First-principles data

According to r²SCAN, Hf19C12Te5 [P-62m, #189] (remark: with most of the surface rearranged) has an average surface energy γ_avg of the Wulff particle of 0.40 J m-2, an area fraction of the dominant facet family in the Wulff shape of 85 %, a flatness of the equilibrium crystal shape of 10.17, an elongation of the equilibrium crystal shape of 1 and a Wadell sphericity of the Wulff polyhedron of 0.43. At the r²SCAN level, cubic perovskite SrNbO3 [Pm-3m] shows an average surface energy γ_avg of the Wulff particle of 1.36 J m-2, a flatness of the equilibrium crystal shape of 1, an elongation of the equilibrium crystal shape of 1, a Wadell sphericity of the Wulff polyhedron of 0.98 and a 5 nm particle formation energy of -2.953 eV atom⁻¹. According to r2SCAN+rVV10, ZnGa6SnAs8 [F-43m] has an average surface energy γ_avg of the Wulff particle of 0.83 J m-2, an area fraction of the dominant facet family in the Wulff shape of 96 %, a flatness of the equilibrium crystal shape of 1, an elongation of the equilibrium crystal shape of 1, a Wadell sphericity of the Wulff polyhedron of 0.92 and a 5 nm particle formation energy of -0.219 eV atom⁻¹. According to GGA-PBEsol, La3AsTe3 [P213, #198] has an average surface energy γ_avg of the Wulff particle of 0.71 J m-2, an area fraction of the dominant facet family in the Wulff shape of 40 %, a flatness of the equilibrium crystal shape of 1, an elongation of the equilibrium crystal shape of 1, a Wadell sphericity of the Wulff polyhedron of 0.98 and a 5 nm particle formation energy of -1.430 eV atom⁻¹. According to r2SCAN+rVV10, CsNaLa2Th5Sb8 [P3m1, #156] has an average surface energy γ_avg of the Wulff particle of 0.26 J m-2, an area fraction of the dominant facet family in the Wulff shape of 74 %, a flatness of the equilibrium crystal shape of 6.49, an elongation of the equilibrium crystal shape of 1, a Wadell sphericity of the Wulff polyhedron of 0.52 and a 5 nm particle formation energy of -0.955 eV atom⁻¹. At the r²SCAN level, Ru8GeSi7 [Pm-3m, #221] shows an average surface energy γ_avg of the Wulff particle of 1.63 J m-2, a flatness of the equilibrium crystal shape of 1, an elongation of the equilibrium crystal shape of 1, a Wadell sphericity of the Wulff polyhedron of 0.92 and a 5 nm particle formation energy of -0.420 eV atom⁻¹. According to r²SCAN, hexagonal Mn3Sn has an average surface energy γ_avg of the Wulff particle of 1.09 J m-2, an area fraction of the dominant facet family in the Wulff shape of 40 %, a flatness of the equilibrium crystal shape of 1, an elongation of the equilibrium crystal shape of 1.05, a Wadell sphericity of the Wulff polyhedron of 0.92 and a 5 nm particle formation energy of 0.107 eV atom⁻¹. At the r²SCAN level, Sc3Al5O12 [Ia-3d, #230] (remark: with most of the surface rearranged) shows an average surface energy γ_avg of the Wulff particle of 1.80 J m-2, a flatness of the equilibrium crystal shape of 1, an elongation of the equilibrium crystal shape of 1, a Wadell sphericity of the Wulff polyhedron of 0.95 and a 5 nm particle formation energy of -3.347 eV atom⁻¹. At the r²SCAN level, bismuth indate (BiInO3) [Pnma, #62] shows an average surface energy γ_avg of the Wulff particle of 0.63 J m-2, an area fraction of the dominant facet family in the Wulff shape of 42 %, a flatness of the equilibrium crystal shape of 1.87, an elongation of the equilibrium crystal shape of 1.04, a Wadell sphericity of the Wulff polyhedron of 0.84 and a 5 nm particle formation energy of -1.435 eV atom⁻¹. At the r²SCAN level, Zr3O [C2/m, #12] shows an average surface energy γ_avg of the Wulff particle of 1.54 J m-2, an area fraction of the dominant facet family in the Wulff shape of 34 %, a flatness of the equilibrium crystal shape of 1.26, an elongation of the equilibrium crystal shape of 1, a Wadell sphericity of the Wulff polyhedron of 0.92 and a 5 nm particle formation energy of -1.182 eV atom⁻¹. At the r²SCAN level, CsTb7Ni4Cu12Si14As2 [P4/mmm, #123] shows an average surface energy γ_avg of the Wulff particle of 0.68 J m-2, an area fraction of the dominant facet family in the Wulff shape of 68 %, a flatness of the equilibrium crystal shape of 4.37, an elongation of the equilibrium crystal shape of 1, a Wadell sphericity of the Wulff polyhedron of 0.66 and a 5 nm particle formation energy of -0.529 eV atom⁻¹. According to r2SCAN+rVV10, Li2HgGeTe4 [I-42m] (remark: with most of the surface rearranged) has an average surface energy γ_avg of the Wulff particle of 0.31 J m-2, an area fraction of the dominant facet family in the Wulff shape of 79 %, a flatness of the equilibrium crystal shape of 1.13, an elongation of the equilibrium crystal shape of 1, a Wadell sphericity of the Wulff polyhedron of 0.89 and a 5 nm particle formation energy of -0.411 eV atom⁻¹. At the r2SCAN+rVV10 level, CsSe4S5 [P-1, #2] shows an average surface energy γ_avg of the Wulff particle of 0.22 J m-2, an area fraction of the dominant facet family in the Wulff shape of 28 %, a flatness of the equilibrium crystal shape of 1.2, an elongation of the equilibrium crystal shape of 1.35, a Wadell sphericity of the Wulff polyhedron of 0.84 and a 5 nm particle formation energy of -0.173 eV atom⁻¹. According to r²SCAN, LaNiO3 [R-3, #148] has an average surface energy γ_avg of the Wulff particle of 1.20 J m-2, an area fraction of the dominant facet family in the Wulff shape of 39 %, a flatness of the equilibrium crystal shape of 1, an elongation of the equilibrium crystal shape of 1.19, a Wadell sphericity of the Wulff polyhedron of 0.95 and a 5 nm particle formation energy of -2.330 eV atom⁻¹. According to GGA-PBEsol, barium dititanate (BaTi2O5) [C2, #5] has an average surface energy γ_avg of the Wulff particle of 0.83 J m-2, an elongation of the equilibrium crystal shape of 1.12, a Wadell sphericity of the Wulff polyhedron of 0.87 and a 5 nm particle formation energy of -3.102 eV atom⁻¹. At the r²SCAN level, scandium digermanide (ScGe2) [Cmcm, #63] shows an average surface energy γ_avg of the Wulff particle of 1.03 J m-2, an area fraction of the dominant facet family in the Wulff shape of 47 %, a flatness of the equilibrium crystal shape of 1.02, an elongation of the equilibrium crystal shape of 1.1, a Wadell sphericity of the Wulff polyhedron of 0.94 and a 5 nm particle formation energy of -0.424 eV atom⁻¹. At the r²SCAN level, CeCmO4 [P4/mmm, #123] shows an average surface energy γ_avg of the Wulff particle of 0.85 J m-2, an area fraction of the dominant facet family in the Wulff shape of 100 %, a flatness of the equilibrium crystal shape of 1, an elongation of the equilibrium crystal shape of 1, a Wadell sphericity of the Wulff polyhedron of 0.85 and a 5 nm particle formation energy of -3.264 eV atom⁻¹. According to r²SCAN, LaNb3O6 [P6322, #182] has an average surface energy γ_avg of the Wulff particle of 1.74 J m-2, an area fraction of the dominant facet family in the Wulff shape of 38 %, a flatness of the equilibrium crystal shape of 1.06, an elongation of the equilibrium crystal shape of 1, a Wadell sphericity of the Wulff polyhedron of 0.93 and a 5 nm particle formation energy of -2.797 eV atom⁻¹. At the r²SCAN level, V5O9 [C2/c, #15] shows an average surface energy γ_avg of the Wulff particle of 1.00 J m-2, an area fraction of the dominant facet family in the Wulff shape of 31 %, a flatness of the equilibrium crystal shape of 1.1, an elongation of the equilibrium crystal shape of 1.02, a Wadell sphericity of the Wulff polyhedron of 0.93 and a 5 nm particle formation energy of -2.548 eV atom⁻¹. According to r²SCAN, Hf3TiTa4Si9P3S4 [P4mm, #99] has an average surface energy γ_avg of the Wulff particle of 0.70 J m-2, an area fraction of the dominant facet family in the Wulff shape of 71 %, a flatness of the equilibrium crystal shape of 5, an elongation of the equilibrium crystal shape of 1, a Wadell sphericity of the Wulff polyhedron of 0.62 and a 5 nm particle formation energy of -0.757 eV atom⁻¹. According to r²SCAN, NbMoB4 [P6/mmm, #191] has an average surface energy γ_avg of the Wulff particle of 1.40 J m-2, an area fraction of the dominant facet family in the Wulff shape of 100 %, a flatness of the equilibrium crystal shape of 1.05, an elongation of the equilibrium crystal shape of 1, a Wadell sphericity of the Wulff polyhedron of 0.88 and a 5 nm particle formation energy of -0.408 eV atom⁻¹. At the r²SCAN level, LaZr2N3 [P-3m1, #164] shows an average surface energy γ_avg of the Wulff particle of 1.33 J m-2, an area fraction of the dominant facet family in the Wulff shape of 84 %, a flatness of the equilibrium crystal shape of 1.02, an elongation of the equilibrium crystal shape of 1, a Wadell sphericity of the Wulff polyhedron of 0.84 and a 5 nm particle formation energy of -1.666 eV atom⁻¹. According to r²SCAN, KSc2OTe2 [P4/mmm] has an average surface energy γ_avg of the Wulff particle of 0.42 J m-2, an area fraction of the dominant facet family in the Wulff shape of 47 %, a flatness of the equilibrium crystal shape of 2.41, an elongation of the equilibrium crystal shape of 1, a Wadell sphericity of the Wulff polyhedron of 0.82 and a 5 nm particle formation energy of -1.923 eV atom⁻¹. At the r²SCAN level, NaYMnO4 [Pbcm, #57] shows an average surface energy γ_avg of the Wulff particle of 0.73 J m-2, an area fraction of the dominant facet family in the Wulff shape of 56 %, a flatness of the equilibrium crystal shape of 2.53, an elongation of the equilibrium crystal shape of 1.02, a Wadell sphericity of the Wulff polyhedron of 0.78 and a 5 nm particle formation energy of -2.570 eV atom⁻¹.